First-principles data

Formula, Space group, Method, Result, measured
ZrSiO4, I41/amd, r²SCAN, formation energy from the elements -3.43 eV/atom, "formation enthalpy = -2033.4 kJ/mol (zircon, 298 K)"
ordered ZnTe₀.₂Se₀.₈, I4̄m2, r²SCAN, V/N 23.8 Å³/atom, -
Ga2VSe4, P-3m1, r²SCAN+rVV10, net spin moment 0.00 μB per atom, -
BaMn3Ti18O38, R-3, r²SCAN+U, shear modulus 84 GPa; Young's modulus 218 GPa, -